Calculated properties

| crystal | symmetry | case | theory | remark | result |
|---|---|---|---|---|---|
| reactant complex of the gas-phase ligand exchange Ir(acac)(CO)2 + Al(C2H5)3 → Ir(C2H5)(CO)2 + Al(C2H5)2(acac) | - | singlet; acac: acetylacetonate | PW6B95-D3(BJ)//ωB97X-D3(BJ) | not checked against measurements | ΔH_298 with respect to the isolated reactants -57.6 kJ mol⁻¹ |
| Ba-doped antipolar orthorhombic Pbca Hf₀.₅Zr₀.₅O₂ with 6.25% Ba on the cation sites and 3.12% charge-compensating O vacancies on the O sites | - | 0 GPa, Hf₁₅Zr₁₅Ba₂O₆₂ quasirandom supercell, single configuration | HSE06 on r²SCAN+rVV10 geometries | not checked against measurements | energy of the highest filled state with respect to the polar Pca2_1 phase's, with the anions as the alignment reference -0.11 eV; anion-aligned conduction band edge, with the polar Pca21 phase's conduction band edge as zero 0.07 eV |
| Y-doped antipolar orthorhombic Pbca ZrO₂ with 6.25% Y on the cation sites and 1.56% charge-compensating O vacancies on the O sites | - | Zr₃₀Y₂O₆₃ SQS supercell, one configuration, matched to the polar phase's (111) plane at -1% biaxial strain, own lowest-energy orientation | HSE06 on r²SCAN+rVV10 geometries | not checked against measurements | energy referenced to the polar Pca21 film -3.5 meV per formula unit |
| amorphous form of In₂O₃ | - | In atom (neighbours O at 2.01, 2.07, 2.09, 2.13 and 2.61 Å; nearest metal In at 3.33 Å; 2.3 Å from the defect) at an O vacancy (charge +1; the missing O was bonded to 4 In; nearest metals In at 1.9 Å, In at 2.2 Å, In at 2.3 Å, In at 2.6 Å and In at 3.6 Å) | HSE06 on r²SCAN geometries | not checked against measurements; a learned potential made the glass; it may ionize in a larger cell; this method's Ga and In couplings were 30 to 70% too small in two measured radicals; the isotropic part lacks core polarization; this form is never the stable one in HSE06 | isotropic hyperfine interaction with the indium-115 nucleus 164 MHz; smallest-magnitude principal value of the ¹¹⁵In hyperfine tensor 156 MHz; A_mid(¹¹⁵In) (hyperfine principal value of intermediate magnitude) 158 MHz; largest-magnitude eigenvalue of the In-115 hyperfine matrix 179 MHz |
| amorphous In-Ga-Zn oxide (In:Ga:Zn = 1:1:4) | - | Zn atom (bonded to 4 O at 1.93 to 2.01 Å) (the higher in coupling of 2 such), defect-free, quenched sample 1 | HSE06 on r²SCAN geometries | such values missed their lab check; a learned potential made the glass | ⁶⁷Zn quadrupolar coupling constant C_Q 16.8 MHz |
| gas-phase silylation MoCp(CO)2(NO) + SiH4 → Mo(SiH3)(CO)2(NO) + CpH | - | - | r²SCAN-D4//ωB97X-D3(BJ) | not checked against measurements; the saddle lies below the separated products | enthalpy of the singlet transition state relative to the separated reactants at 298 K 221.1 kJ mol⁻¹ |
| adsorbate-free W (110) facet | - | surface W atom (bonded to H and 10 W, and to Si of the adsorbate; level with the adsorbate-free surface's top heavy atom; one of 2 alike) beside reacted SiH3(NiPr2) (split into C6H16NSi (on W) and H (on W)), surface coverage 0.88 nm⁻² | RPBE ΔSCF on r²SCAN+rVV10 geometries | its lab check passed, but had no case like this; other products may be lower | EB(W 4f7/2) (EF = 0, calibrated to one experimental line) 31.07 eV; W 4f7/2 binding energy shift relative to the substrate peak -0.32 eV |
| hydroxylated hexagonal La₂O₃(0001) (10.0 OH/nm²) | - | surface O atom (bonded to H and 2 La, and to Hf of the adsorbate; level with the adsorbate-free surface's top heavy atom) beside the adsorbed product of the step O-H* + O-Hf(NMe2)3* → (O)2Hf(NMe2)2* + HNMe2 (earlier: Hf(NMe2)4 binds at O-H and loses NMe2 as HNMe2), surface coverage 0.83 nm⁻² | PBEsol ΔSCF on r²SCAN+rVV10 geometries | its lab check passed, but had no case like this; one of several forms of this termination; the surface is metastable, as it has a lower form; the substrate's O line converged slowly; the product may have lower forms; a little less sure, as it converged slowly | O 1s binding energy shift relative to the substrate peak 2.52 eV |
| a free-standing (010) film of 8 cation layers cut from polar orthorhombic (Pca21) HfO2 | - | polar axis c, with 2 × (O replaced by 2 F) on each face per 26 Å² cell | r²SCAN+rVV10 | not checked against measurements; the k-mesh can miss a band edge | electron affinity (EA) based on the bulk conduction band edge, averaged over the top and bottom surfaces 2.74 eV |
| adsorbed layer of 1,3-C6H8 on Ru(101̄1) | - | 0.93 nm² cell, chd: 1,3-cyclohexadiene | optB88-vdW//rev-vdW-DF2 | not checked against measurements; at best metastable in rev-vdW-DF2 | mean energy of adsorption per adsorbed species at 1.1 nm⁻² (more negative = stronger binding, zero = unbound) -2.50 eV |
| amorphous indium-zinc oxide (2:1 In:Zn) | - | In atom (neighbours O at 2.05, 2.13, 2.18, 2.19 and 2.19 Å; nearest metal In at 3.03 Å; 2.13 Å from the defect) at an O vacancy (charge +1; the missing O was bonded to 3 In; nearest metals In at 2.0 Å, In at 2.1 Å, In at 2.9 Å, In at 3.2 Å and In at 3.7 Å) | HSE06 on r²SCAN geometries | a learned potential made the glass; it may ionize in a larger cell; this form is never the stable one in HSE06 | s-orbital spin population in the atom's PAW sphere 0.014 electrons; on-site p spin magnetisation within the PAW radius 0.005 electrons; nd↑ − nd↓ in the atom's PAW sphere 0.002 electrons |
| zincblende aluminium phosphide | F4̄3m | substitutional silicon impurity at the phosphorus site | r2SCAN | this charge state isn't settled | net atomic charge of Si from Bader analysis, defect charge state +1 -1.84 e |
| Si vacancy near the SiO₂/4H-SiC interface, with SiO₂ on both polar faces | - | 3.2 Å into the 4H-SiC from interface 1, the Si face, (0001), of 4H-SiC against SiO2, at a site bonded to 4 C, Fermi level at the VBM of 4H-SiC, against Si | HSE06 | one site in one model; the defect moves or rebonds away from this site; not checked against measurements | defect formation energy in charge state +2 4.45 eV; defect formation energy in charge state +1 5.60 eV; defect formation energy in charge state 0 7.90 eV |
| cleavage of iodine from surface-bound WOI, with WO and I both staying adsorbed, on tetragonal WSi₂(112) terminated by silicon | - | - | optB88-vdW//rev-vdW-DF2 | this method puts whole depositions too far uphill | reaction energy E_rxn, non-interacting separate adsorbates 0.17 eV |
| bare (111)-oriented Cu | - | band of the in-plane vibration of H bonded to three Cu (2 modes per cell) at the reacting site after the step EtSH → SEt* + H* (EtSH dissociates at a bond to H), simulation cell of 0.9 nm² | rev-vdW-DF2 | not checked against measurements; the product may have lower forms | IR intensity per cell from the dynamic dipole normal to the surface 0.2 km/mol |
| elementary step SiN(CH₃)₂* + H* → HN(CH₃)₂* + Si* on NbSi₂(101̄2) with Si termination | - | - | harmonic transition-state theory on rev-vdW-DF2 | this method missed its lab check on barriers; the saddle is only one stage's, and another may be higher; DFT didn't follow the whole path | log10 k_fwd (s⁻¹ per site, unit coverages) at 200 °C -2.0; log10 k_fwd (s⁻¹ per site, unit coverages) at 300 °C 0.5; log10 k_fwd (s⁻¹ per site, unit coverages) at 400 °C 2.3; log₁₀(k_−1/s⁻¹), reverse step, per site with θ = 1 for each reacting adsorbate, T = 300 °C 6.7 |
| YAG (yttrium aluminum garnet) | - | interstitial tungsten | HSE06 | a lower state may be missing; a further charge may be stable; this method missed its lab check | q_max (stable charge states) 6 e; lowest stable charge state q 0.00 e |
| Ta(NH₃)F(ads) → Ta(NH₂)F(ads) + H(ads) on ε-TaN(101̄1) (N termination) | - | - | harmonic transition-state theory on RPBE//rev-vdW-DF2 | - | log10 of the rate constant of the forward reaction in s⁻¹ at 200 °C 6.4; log10 of the rate constant of the forward reaction in s⁻¹ at 300 °C 7.4; log10 of the rate constant of the forward reaction in s⁻¹ at 400 °C 8.1; log₁₀(k_−1/s⁻¹), reverse step, per site with θ = 1 for each reacting adsorbate, T = 300 °C -4.9 |
| rutile stannic oxide | P4₂/mnm | vacancy on the tin sublattice adjacent to a substitutional fluorine impurity at the oxygen site, charge -2, spin 1/2, about C1 symmetry, nucleus: Sn with 6 O at 1.93 to 2.12 Å, 2.1 Å from the atom with the most spin | HSE06 | the isotropic part lacks core polarization | a_iso(¹¹⁹Sn) 160 MHz; ¹¹⁹Sn dipolar hyperfine coupling T (A∥ = a_iso + 2T) 6.07 MHz |
| Ne–Ni pair (neutral atoms, isolated) | - | lowest-energy state found, with respect to the isolated atoms | scalar-relativistic LDA | not checked against measurements | interaction energy at a separation of 1.6 Å 1.135 eV; interaction energy at a separation of 1.8 Å 0.405 eV; interaction energy at a separation of 2 Å 0.169 eV; interaction energy at a separation of 2.2 Å 0.020 eV; interaction energy at a separation of 2.4 Å -0.033 eV; interaction energy at a separation of 2.6 Å -0.050 eV |
| Zr2Si | I4/mcm | jump of one host Zr atom into a neighboring Zr vacancy, 3.53 Å jump with fractional vector 0.18, -0.5, 0 | r2SCAN | not checked against measurements; not relaxed in its magnetic state | migration barrier 3.06 eV |
| amorphous gallium-zinc oxide (5:1 Ga:Zn) | - | O atom (bonded to 3 Ga and 1 Zn; to 2 Ga and 2 Zn without the defect; 2.46 Å from the defect) at interstitial H (charge -1; as H on metal; nearest metals Ga at 1.6 Å, Ga at 2.4 Å, Ga at 2.9 Å, Ga at 3.0 Å and Zn at 3.1 Å) | HSE06 on r²SCAN geometries | such values missed their lab check; a learned potential made the glass; usually not the lowest form at this charge | nuclear quadrupole coupling constant C_Q of ¹⁷O -4.27 MHz |
| gas-phase dissociation Zr(CH2Ph)Cl3 → Zr(CH2Ph)Cl2 + Cl | - | - | PBE0-D3(BJ)//ωB97X-D3(BJ) | not checked against measurements | bond dissociation energy (BDE) at 0 K 4.69 eV |
| alpha-quartz silicon dioxide | - | substitutional iridium impurity at the silicon site, charge -3, spin 1, about C1 symmetry, nucleus: Si with 4 O at 1.56 to 1.65 Å, 3.36 Å from the atom with the most spin | r²SCAN on HSE06 geometries | the ground state is unsure; the isotropic part lacks core polarization | isotropic hyperfine interaction with the ²⁹Si nucleus -5.99 MHz; silicon-29 dipolar hyperfine coupling constant (A∥ − A_iso)/2 -1.09 MHz |